Calculated properties

La2Ni2GeSi (space group P-6m2) was studied in PET-OMat-S (machine-learned potential), where its stiffness matrix element C44 equals 28.91 GPa, its Hill-averaged Poisson ratio equals 0.372, its isotropic aggregate V_P equals 4.229 km s⁻¹, its polycrystalline transverse sound velocity equals 1.906 km s⁻¹ and its Debye temperature from elastic constants equals 232.2 K. Within SevenNet-l3i5 (machine-learned potential), Ga4PAsSb2 (space group R3m) is found to have a stiffness matrix element C44 of 23.67 GPa, a Hill-averaged Poisson ratio of 0.289, an estimated Vickers hardness (empirical correlation) of 3.877 GPa, an isotropic aggregate V_P of 4.123 km s⁻¹, a polycrystalline transverse sound velocity of 2.247 km s⁻¹ and a Debye temperature from elastic constants of 253.0 K. NbNi2Ag (space group P4/mmm) was studied in MACE-MPA-0 (machine-learned potential), where its stiffness matrix element C44 equals 75.69 GPa, its Hill-averaged Poisson ratio equals 0.339, its isotropic aggregate V_P equals 4.672 km s⁻¹, its polycrystalline transverse sound velocity equals 2.306 km s⁻¹ and its Debye temperature from elastic constants equals 315.0 K. TiWRu6 (space group P4/mmm) was studied in PET-OMAD-S (machine-learned potential), where its stiffness matrix element C44 equals 158.3 GPa, its Hill-averaged Poisson ratio equals 0.305, its isotropic aggregate V_P equals 5.952 km s⁻¹, its polycrystalline transverse sound velocity equals 3.151 km s⁻¹ and its Debye temperature from elastic constants equals 436.7 K. Within PET-OMAD-S (machine-learned potential), MgPb3Sn2Se6 (space group P3m1) is found to have a stiffness matrix element C44 of 40.55 GPa, a Hill-averaged Poisson ratio of 0.294, an isotropic aggregate V_P of 3.439 km s⁻¹, a polycrystalline transverse sound velocity of 1.859 km s⁻¹ and a Debye temperature from elastic constants of 207.6 K. Within PET-OMAD-S (machine-learned potential), MgLaAgP2 (space group P3m1) is found to have a stiffness matrix element C44 of 36.43 GPa, a Hill-averaged Poisson ratio of 0.288, an isotropic aggregate V_P of 4.909 km s⁻¹, a polycrystalline transverse sound velocity of 2.678 km s⁻¹ and a Debye temperature from elastic constants of 320.9 K. LiGeNO (space group R3m) was studied in SevenNet-l3i5 (machine-learned potential), where its stiffness matrix element C44 equals 31.53 GPa, its Hill-averaged Poisson ratio equals 0.266, its isotropic aggregate V_P equals 6.338 km s⁻¹, its polycrystalline transverse sound velocity equals 3.577 km s⁻¹ and its Debye temperature from elastic constants equals 530.8 K. BaCa2P2 (space group P-3m1) was studied in PET-OMAD-S (machine-learned potential), where its stiffness matrix element C44 equals 30.52 GPa, its Hill-averaged Poisson ratio equals 0.260, its isotropic aggregate V_P equals 4.762 km s⁻¹, its polycrystalline transverse sound velocity equals 2.712 km s⁻¹ and its Debye temperature from elastic constants equals 289.1 K.